Computed values

When CsFePO4·6H2O (Imm2) is calculated with r2SCAN+U, the density is 2.56 g/cm³. We ran DFT (r2SCAN) on Y5Ga3 (P63/mcm) and found that its density is 5.12 g/cm³.